DFT results

According to r²SCAN+rVV10, ThHg2Cs2I6 (space group C2/m) has a number of electrons in occupied 5p states per Cs atom of 6.0, an occupied Cs 5p band centre relative to the VBM of -8.15 eV, a number of electrons in occupied 5d states per Hg atom of 10, an occupied Hg 5d band centre relative to the VBM of -4.87 eV, a number of electrons in occupied 6d states per Th atom of 2.3 and a number of electrons in occupied 5f states per Th atom of 0.6.
At the r²SCAN+U level, RhGaMnO6 (space group P42nm) shows a number of electrons in occupied 4d states per Rh atom of 6.7, a barycentre of the filled part of the Rh 4d band referenced to the Fermi energy of -3.91 eV, a number of electrons in occupied 2p states per O atom of 4.8 and a barycentre of the filled part of the O 2p band referenced to the Fermi energy of -3.37 eV.
According to r²SCAN, Mg2Al3VS8 (space group R-3m) has a number of electrons in occupied 3p states per Al atom of 1.7, a number of electrons in occupied 3d states per V atom of 3.5, an occupied V 3d band centre relative to the VBM of -1.48 eV, a number of electrons in occupied 3p states per S atom of 4.9 and an occupied S 3p band centre relative to the VBM of -2.74 eV.
According to r²SCAN, Y2Co3Si5 (space group C2/c) has a number of electrons in occupied 4d states per Y atom of 2.4, a barycentre of the filled part of the Y 4d band referenced to the Fermi energy of -3.17 eV, a number of electrons in occupied 3d states per Co atom of 8.0, a barycentre of the filled part of the Co 3d band referenced to the Fermi energy of -2.05 eV, a number of electrons in occupied 3p states per Si atom of 2.8 and a barycentre of the filled part of the Si 3p band referenced to the Fermi energy of -4.01 eV.
At the r²SCAN level, SnPt3Sr3 (space group Cmcm) shows a number of electrons in occupied 5d states per Pt atom of 9.3, a barycentre of the filled part of the Pt 5d band referenced to the Fermi energy of -3.06 eV, a number of electrons in occupied 5s states per Sn atom of 1.6, a barycentre of the filled part of the Sn 5s band referenced to the Fermi energy of -7.56 eV, a number of electrons in occupied 5p states per Sn atom of 3.2 and a barycentre of the filled part of the Sn 5p band referenced to the Fermi energy of -2.84 eV.
According to r²SCAN, Ga3YCe (space group Cmcm) has a number of electrons in occupied 5d states per Ce atom of 2.1, a barycentre of the filled part of the Ce 5d band referenced to the Fermi energy of -1.74 eV, a number of electrons in occupied 4f states per Ce atom of 1.1, a barycentre of the filled part of the Ce 4f band referenced to the Fermi energy of -0.33 eV, a number of electrons in occupied 4d states per Y atom of 1.9 and a barycentre of the filled part of the Y 4d band referenced to the Fermi energy of -1.60 eV.
At the r²SCAN level, Ga9Ir2Sc3 (space group Immm) shows a number of electrons in occupied 3d states per Sc atom of 1.9, a barycentre of the filled part of the Sc 3d band referenced to the Fermi energy of -2.37 eV, a number of electrons in occupied 5d states per Ir atom of 8.1, a barycentre of the filled part of the Ir 5d band referenced to the Fermi energy of -3.33 eV, a number of electrons in occupied 4s states per Ga atom of 1.0 and a barycentre of the filled part of the Ga 4s band referenced to the Fermi energy of -7.75 eV.
At the r²SCAN+U+rVV10 level, CdMnH2F8 (space group C2/m) shows a number of electrons in occupied 4d states per Cd atom of 10, an occupied Cd 4d band centre relative to the VBM of -5.25 eV, a number of electrons in occupied 3d states per Mn atom of 4.6, an occupied Mn 3d band centre relative to the VBM of -3.51 eV, a number of electrons in occupied 1s states per H atom of 0.3 and an occupied H 1s band centre relative to the VBM of -6.02 eV.
According to r²SCAN, Eu4CaF10 (space group Immm) has a number of electrons in occupied 5d states per Eu atom of 0.6, an occupied Eu 5d band centre relative to the VBM of -8.38 eV, a number of electrons in occupied 4f states per Eu atom of 7.0, an occupied Eu 4f band centre relative to the VBM of -0.16 eV, a number of electrons in occupied 2p states per F atom of 5.6 and an occupied F 2p band centre relative to the VBM of -7.94 eV.
At the r²SCAN+U level, NpRbCl5 (space group C2/c) shows a number of electrons in occupied 4p states per Rb atom of 6.0, an occupied Rb 4p band centre relative to the VBM of -8.92 eV, a number of electrons in occupied 6d states per Np atom of 2.1, a number of electrons in occupied 5f states per Np atom of 3.8, an occupied Np 5f band centre relative to the VBM of -0.93 eV and a number of electrons in occupied 3p states per Cl atom of 5.4.
According to r²SCAN, Ga3PtBa2 (space group Pmm2) has a number of electrons in occupied 4p states per Ga atom of 2.5 and a barycentre of the filled part of the Ga 4p band referenced to the Fermi energy of -2.15 eV.
At the r²SCAN level, BaFe4As12 (space group Im-3) shows a number of electrons in occupied 5p states per Ba atom of 5.9, a barycentre of the filled part of the Ba 5p band referenced to the Fermi energy of -13.28 eV, a number of electrons in occupied 3d states per Fe atom of 7.0, a barycentre of the filled part of the Fe 3d band referenced to the Fermi energy of -1.79 eV, a number of electrons in occupied 4s states per As atom of 1.7 and a barycentre of the filled part of the As 4s band referenced to the Fermi energy of -11.14 eV.
At the r²SCAN+U+rVV10 level, C2H6KO10P2V2 (space group P-1) shows a number of electrons in occupied 2p states per C atom of 3.4, an occupied C 2p band centre relative to the VBM of -5.27 eV, a number of electrons in occupied 3p states per P atom of 1.2, an occupied P 3p band centre relative to the VBM of -6.37 eV, a number of electrons in occupied 2p states per O atom of 4.9 and an occupied O 2p band centre relative to the VBM of -3.95 eV.
According to r²SCAN+rVV10, Bi2TmCs3S6 (space group C2/m) has a number of electrons in occupied 3p states per S atom of 4.9 and an occupied S 3p band centre relative to the VBM of -1.72 eV.
According to r²SCAN+rVV10, In3NbCs7As5 (space group P-1) has a number of electrons in occupied 4s states per As atom of 1.7, an occupied As 4s band centre relative to the VBM of -9.87 eV, a number of electrons in occupied 4p states per As atom of 4.1 and an occupied As 4p band centre relative to the VBM of -1.69 eV.
According to r²SCAN+U+rVV10, CsPbCrCl6 (space group P312) has a number of electrons in occupied 5p states per Cs atom of 6.0, an occupied Cs 5p band centre relative to the VBM of -6.56 eV, a number of electrons in occupied 6s states per Pb atom of 2.0, an occupied Pb 6s band centre relative to the VBM of -5.78 eV, a number of electrons in occupied 6p states per Pb atom of 1.2 and a number of electrons in occupied 3d states per Cr atom of 4.4.
According to r²SCAN+rVV10, C3H13Cl2N3OPt (space group P-1) has a number of electrons in occupied 2p states per N atom of 3.8, an occupied N 2p band centre relative to the VBM of -7.33 eV, a number of electrons in occupied 1s states per H atom of 0.6, an occupied H 1s band centre relative to the VBM of -7.42 eV, a number of electrons in occupied 5d states per Pt atom of 8.6 and an occupied Pt 5d band centre relative to the VBM of -2.32 eV.
At the r²SCAN+rVV10 level, InScK2I6 (space group R3) shows a number of electrons in occupied 5p states per I atom of 5.5 and an occupied I 5p band centre relative to the VBM of -2.01 eV.
At the r²SCAN+rVV10 level, CoCeCsS3 (space group Cmcm) shows a number of electrons in occupied 5p states per Cs atom of 6.0, a barycentre of the filled part of the Cs 5p band referenced to the Fermi energy of -8.87 eV, a number of electrons in occupied 5d states per Ce atom of 2.1, a number of electrons in occupied 4f states per Ce atom of 1.1, a barycentre of the filled part of the Ce 4f band referenced to the Fermi energy of -0.86 eV and a number of electrons in occupied 3d states per Co atom of 7.5.
At the r²SCAN level, AuCuTe2Se2 (space group P2/c) shows a number of electrons in occupied 3d states per Cu atom of 9.7, a barycentre of the filled part of the Cu 3d band referenced to the Fermi energy of -2.48 eV, a number of electrons in occupied 5d states per Au atom of 9.5, a barycentre of the filled part of the Au 5d band referenced to the Fermi energy of -4.86 eV, a number of electrons in occupied 5s states per Te atom of 1.9 and a barycentre of the filled part of the Te 5s band referenced to the Fermi energy of -11.43 eV.
At the r²SCAN level, Pt2CoTi3 (space group P4/mmm) shows a number of electrons in occupied 3d states per Ti atom of 2.9, a barycentre of the filled part of the Ti 3d band referenced to the Fermi energy of -2.34 eV, a number of electrons in occupied 3d states per Co atom of 7.8, a barycentre of the filled part of the Co 3d band referenced to the Fermi energy of -2.79 eV, a number of electrons in occupied 5d states per Pt atom of 8.9 and a barycentre of the filled part of the Pt 5d band referenced to the Fermi energy of -4.33 eV.
At the r²SCAN level, BiSc4SbSe2 (space group P2/m) shows a number of electrons in occupied 5s states per Sb atom of 1.6, a barycentre of the filled part of the Sb 5s band referenced to the Fermi energy of -9.97 eV, a number of electrons in occupied 5p states per Sb atom of 4.0, a barycentre of the filled part of the Sb 5p band referenced to the Fermi energy of -3.02 eV, a number of electrons in occupied 4p states per Se atom of 4.8 and a barycentre of the filled part of the Se 4p band referenced to the Fermi energy of -5.12 eV.
According to r²SCAN, AuPdZrSc (space group F-43m) has a number of electrons in occupied 5d states per Au atom of 9.5 and a barycentre of the filled part of the Au 5d band referenced to the Fermi energy of -5.53 eV.
At the r²SCAN level, Sc3PdGa3Si2 (space group P-62m) shows a number of electrons in occupied 4p states per Ga atom of 2.4, a barycentre of the filled part of the Ga 4p band referenced to the Fermi energy of -4.12 eV, a number of electrons in occupied 3p states per Si atom of 3.1 and a barycentre of the filled part of the Si 3p band referenced to the Fermi energy of -3.69 eV.
At the r²SCAN+rVV10 level, HfGeTe4 (space group Cmc21) shows a number of electrons in occupied 5p states per Te atom of 4.2 and an occupied Te 5p band centre relative to the VBM of -2.94 eV.
According to r²SCAN, ZnAg2SbS4 (space group I-4) has a number of electrons in occupied 4d states per Ag atom of 9.8, a barycentre of the filled part of the Ag 4d band referenced to the Fermi energy of -3.73 eV, a number of electrons in occupied 3d states per Zn atom of 10, a barycentre of the filled part of the Zn 3d band referenced to the Fermi energy of -7.31 eV, a number of electrons in occupied 5s states per Sb atom of 1.7 and a barycentre of the filled part of the Sb 5s band referenced to the Fermi energy of -9.75 eV.
According to r²SCAN, Sn2Ru3Sc (space group P-3m1) has a number of electrons in occupied 3d states per Sc atom of 1.8, a barycentre of the filled part of the Sc 3d band referenced to the Fermi energy of -2.14 eV, a number of electrons in occupied 4d states per Ru atom of 7.6, a barycentre of the filled part of the Ru 4d band referenced to the Fermi energy of -1.94 eV, a number of electrons in occupied 5s states per Sn atom of 1.2 and a barycentre of the filled part of the Sn 5s band referenced to the Fermi energy of -8.36 eV.
At the r²SCAN level, Fe2Pt8Zn (space group C2/m) shows a number of electrons in occupied 3d states per Fe atom of 6.4, a barycentre of the filled part of the Fe 3d band referenced to the Fermi energy of -3.90 eV, a number of electrons in occupied 5d states per Pt atom of 9.0, a barycentre of the filled part of the Pt 5d band referenced to the Fermi energy of -3.50 eV, a number of electrons in occupied 3d states per Zn atom of 10 and a barycentre of the filled part of the Zn 3d band referenced to the Fermi energy of -7.30 eV.
According to r²SCAN+U, Cr3RbO5 (space group C2/m) has a number of electrons in occupied 4p states per Rb atom of 5.9, an occupied Rb 4p band centre relative to the VBM of -10.46 eV, a number of electrons in occupied 3d states per Cr atom of 4.1, an occupied Cr 3d band centre relative to the VBM of -2.48 eV, a number of electrons in occupied 2p states per O atom of 5.0 and an occupied O 2p band centre relative to the VBM of -3.68 eV.
At the r²SCAN level, La6ScZn2 (space group C2/m) shows a number of electrons in occupied 5d states per La atom of 2.5, a barycentre of the filled part of the La 5d band referenced to the Fermi energy of -1.04 eV, a number of electrons in occupied 4f states per La atom of 0.1, a barycentre of the filled part of the La 4f band referenced to the Fermi energy of -0.69 eV, a number of electrons in occupied 3d states per Sc atom of 1.7 and a barycentre of the filled part of the Sc 3d band referenced to the Fermi energy of -1.02 eV.
At the r²SCAN+rVV10 level, Ge3SbSe6 (space group P21/m) shows a number of electrons in occupied 4s states per Ge atom of 1.6, a barycentre of the filled part of the Ge 4s band referenced to the Fermi energy of -7.94 eV, a number of electrons in occupied 4p states per Ge atom of 2.1, a number of electrons in occupied 5s states per Sb atom of 1.9, a barycentre of the filled part of the Sb 5s band referenced to the Fermi energy of -8.94 eV and a number of electrons in occupied 5p states per Sb atom of 2.6.
According to r²SCAN, Pd6Ba2BAs (space group R-3m) has a number of electrons in occupied 4s states per As atom of 1.6, a barycentre of the filled part of the As 4s band referenced to the Fermi energy of -11.42 eV, a number of electrons in occupied 4p states per As atom of 4.1 and a barycentre of the filled part of the As 4p band referenced to the Fermi energy of -3.34 eV.